Simulation summary

We ran transition-state theory on r²SCAN+rVV10 (no better than guessing on published processes) on the initial uptake of bis(cyclopentadienyl)dihydridomolybdenum after the inhibitor (dimethylamino)trimethylsilane (100 Pa; a layer with a one-molecule gap in each cell wherever it stays) on bare Mo(110) versus amorphous Si3N4 with 4.3 NH2 and 4.3 NH per nm² (precursor at 10 Pa) (remark: this method missed its lab check on sticking probabilities; first steps on ideal surfaces, not a film's selectivity; one patch of a glass that a learned potential made; the slab has a lower form; this approach missed its lab check on selectivity; uptake on Mo(110) may be too high) and found that its lg of the substrate-to-substrate uptake rate ratio, Mo(110) divided by Si3N4, T = 150 °C is 21.8, its lg of the substrate-to-substrate uptake rate ratio, Mo(110) divided by Si3N4, T = 250 °C is 18.7 and its lg of the substrate-to-substrate uptake rate ratio, Mo(110) divided by Si3N4, T = 350 °C is 16.6.